Simulation summary

the reaction RuCp2* → Ru(cyclo[CCHCHCHCH])(Cp)* + H* on Ru(0001) precovered with 7.5 NH per nm², 1.59 nm² cell / optB88-vdW//rev-vdW-DF2 (remark: the same calculation in rev-vdW-DF2 missed its lab check on clean surfaces' barriers; the layer has a lower arrangement that the search missed; any barrier to entering the layer is left out) / TS energy vs. gas-phase reactant -0.29 eV